First-principles data

O vacancy near the SiO2/GaN interface, polar faces of GaN, 4.1 Å into amorphous SiO2 from interface 2 (N face, (000-1), of GaN), site bonded to 2 Si by TASK (remark: one site in one model; the same calculation in HSE06 missed its lab check) → +2/0 trap level above the GaN valence band edge 0.74 eV
interstitial H near the interface of pseudomorphic Al0.25Ga0.75N on GaN(0001), 2.7 Å into the GaN from interface 1, the Ga face, (0001), of GaN against Al0.25Ga0.75N, bonded to 1 N at charge +1, bonded to 3 Ga at charge -1 by HSE06 (remark: one site in one model; its depth differs with its charge; this method missed its lab check) → +1/-1 trap level above the GaN valence band edge 2.88 eV, depth of the (+1/-1) level below the GaN conduction band minimum 0.33 eV, +1/-1 trap level above the Al0.25Ga0.75N valence band edge 3.11 eV, depth of the (+1/-1) level below the Al0.25Ga0.75N conduction band minimum 0.60 eV
H interstitial near the Al2O3/GaN(0001) interface, Al2O3 on N-face GaN(000-1), interface 2, 5.1 Å deep in the GaN, 1 N neighbours for q = +1, 3 Ga for q = -1 by HSE06 (remark: one site in one model; a metastable level; this method missed its lab check) → 0/-1 trap level above the GaN valence band edge 1.95 eV, depth of the (0/-1) level below the GaN conduction band minimum 1.26 eV, Fermi level above the amorphous Al2O3 VBM at which charge states 0 and -1 have equal formation energy 3.43 eV, (0/-1) charge transition level below the CBM of amorphous Al2O3 2.00 eV
an N vacancy near the interface of Si3N4 on the polar faces of GaN, 3.3 Å into the GaN from interface 2, the N face, (000-1), of GaN against Si3N4, at a site bonded to 4 Ga by HSE06 (remark: one site in one model; a metastable level; this method missed its lab check) → +3/+2 trap level above the GaN valence band edge 0.68 eV, depth of the (+3/+2) level below the GaN conduction band minimum 2.53 eV, Fermi level above the amorphous Si3N4 VBM at which charge states +3 and +2 have equal formation energy 0.42 eV, (+3/+2) charge transition level below the CBM of amorphous Si3N4 4.03 eV, +2/+1 trap level above the GaN valence band edge 0.63 eV, depth of the (+2/+1) level below the GaN conduction band minimum 2.58 eV